Calculations on the second intermediate of Al-Sb bond breaking in the aqueous etching of AlSb by HF (modeled with the Al(OH)$_{2}$(H$_{2}$O)-SbH$_{2}$ cluster) (3 further explicit waters, etchant at 1 mol/L, a path on which the metal first binds the new group; at this point: with the bond broken and a new group other than water on the metal) with B3LYP-D4/C-PCM yield an angle between the new bond and the bond to the leaving group of 121 degrees.